[DFT (PBE)] FeCoNi (P3m1, No. 156), (11-20) surface, 5.0 Å slab: DOS near E_F (about ±0.2 eV) = 1.238 states/eV per atom, spin polarization near E_F = -70.22 %, largest local spin magnetic moment μ_spin = 2.939 μ_B
[PBEsol+D3] Ga3P2As (Imm2), (100) surface, 7.8 Å film: E_vac − E_VBM = 5.2 eV
[DFT (PBEsol)] Sc2O3 (R-3, No. 148): unit-cell edge length a = 5.371 Å, c-axis length = 14.65 Å, crystallographic density D_x = 3.753 g cm⁻³, average nearest-neighbor distance = 2.055 Å, shortest interatomic distance d_min = 2.040 Å; vs observed: Sc2O3 (cubic, Ia-3): density = 3.864 g/cm³ (298 K)
[DFT (PBEsol)] CoNiSi4 (P4/mmm, No. 123) (remark: doubtful: it includes the strain energy of another functional's geometry): ΔH_mix relative to NiSi2 (Fm-3m) and CoSi2 (Fm-3m) = -41.01 meV atom⁻¹
[DFT (PBEsol)] FePd (R-3m): unit-cell edge length a = 2.675 Å, c-axis length = 12.91 Å
[DFT (PBEsol)] Ta3W3Al2 (R32, No. 155): formation enthalpy = -0.1 eV per atom
[DFT (LDA)] Ni: net magnetic moment μ = 0.6 Bohr magnetons per atom; vs observed: saturation moment per atom = 0.605 μB
[DFT (PBEsol)] B2PSb (P-4m2, No. 115): unit-cell edge length a = 3.429 Å, c-axis length = 4.912 Å, crystallographic density D_x = 5.011 g cm⁻³, average nearest-neighbor distance = 2.064 Å, P–neighbour distance averaged over the 4 closest atoms = 2.015 Å
[MACE-MPA-0 (machine-learned potential)] GeCSi6 (Cm, No. 8), (010) surface, 9.1 Å slab: E_surf = 1.0 J/m^2
[HSE06@PBE] Ca2SbCl (P3m1), (11-20) surface, 4.6 Å film: calculated band gap E_g = 2.0 eV
[DFT (PBEsol)] ScPb2NbO6 (Amm2, No. 38), neutral vacancy on the Pb sublattice, 30-atom supercell: average outward relaxation of the first-neighbor shell around the defect = 0.239 Å, maximum host-atom displacement Δr_max = 0.673 Å
[DFT (PBEsol)] TiGa3O6 (R3, No. 146): crystallographic density D_x = 5.856 g cm⁻³, average nearest-neighbor distance = 1.943 Å, unit-cell edge length a = 5.055 Å, c-axis length = 13.57 Å, Ga–neighbour distance averaged over the 6 closest atoms = 2.022 Å, Ti–neighbour distance averaged over the 6 closest atoms = 2.034 Å